Computed values

Measurements on ZrSe3 (P21/m) find an optical gap of 1.25 eV (ZrSe3 type). At the HSE06 level, ZrSe3 (P21/m) shows a calculated band gap of 1.04 eV.